Computed values

Calculations on NbMnTe4 in P2/m with r2SCAN+rVV10 (remark: without LO-TO splitting) yield a top optical phonon of 228 cm⁻¹.
With MACE-MPA-0 (machine-learned potential), we obtain for PdPt2Te3Se3 in R3 a transverse speed of sound in a polycrystal of 1.631 km/s and an elastic Debye temperature of 189.6 K.
Calculations on Mg2LaNbO6 in R3 with r2SCAN yield a volume of 12.0 Å³ per atom.
Calculations on In3AlSbAs3 in Pmm2 with MS2 yield a calculated band gap of 0.36 eV.
Calculations on SnWMoS6 in Cm (uniaxial [010] strain of -1%) with rVV10 yield a volume of 20.3 Å³ per atom.
Calculations on ICl (iodine monochloride) in Cmcm with optB86b-vdW (remark: doubtful: it relaxed to a cell whose proportions differ from the given one's by over 8%) yield a calculated smallest direct gap of 1.397 eV.
Calculations on AuInSb2 in P4/mmm with LDA yield a density of states within about 0.2 eV of the Fermi level of 0.467 states/eV per atom.
With r2SCAN+SOC, we obtain for InGa2B2Sb5 in R3m an energy of formation of 0.20 eV per atom.
Calculations on FrMnBr3 in P63/mmc with PBEsol (remark: not the ground state) yield a bulk modulus of 15 GPa.
Calculations on HfPtNiAl in F-43m with r2SCAN yield a density of 12.50 g/cm³, a mean distance to the nearest neighbour of 2.706 Å, a lattice constant a of 6.250 Å and a mean distance from the Pt site to its 8 nearest neighbours of 2.706 Å.
Calculations on RbHS (rubidium hydrosulfide) in P21/m ((010)-plane biaxial strain: +1.5%) with r2SCAN (remark: doubtful: two programs disagree under PBEsol) yield a static permittivity of 6.0.
With r2SCAN, we obtain for AgCuPbSiTe4 in I-4 a density of 6.017 g/cm³, a mean distance to the nearest neighbour of 2.657 Å, a lattice constant a of 6.704 Å, a lattice constant c of 11.26 Å and a mean distance from the Pb site to its 4 nearest neighbours of 3.165 Å.